Simulation summary

With r2SCAN+rVV10, we obtain for bis(N,N'-diisopropylacetamidinato)cobalt adsorbed on Cu(111) (clean surface) (1.48 nm² of surface per supercell) (remark: a lower, reacted state exists; the adsorbed molecule has a nearly broken bond) a shortest distance from the molecule's N to the surface's Cu of 2.09 Å, a shortest distance from the molecule's Co to the surface's Cu of 2.50 Å, an elongation of the molecule's most stretched Co-N bond on adsorption of 26 % and a net Bader charge of the adsorbed molecule of -0.23 e.